Formula & Symmetry & Case & Method & Frequency at which the normalised accumulated lattice thermal conductivity reaches 50% [cm-1] & Frequency at which the normalised accumulated lattice thermal conductivity reaches 90% [cm-1] \\
\hline
VAlCa2O5 & Cm & at 600 K & r2SCAN+U & 91 & 496 \\
BaGaPO & P3m1 & at 600 K & r2SCAN meta-GGA & 49 & 154 \\
GaNbO4 & Pnc2 & at 600 K & r2SCAN meta-GGA & 83 & 366 \\
CuGdBaTe3 & Cmcm & at 600 K & r2SCAN+rVV10 & 34 & 90 \\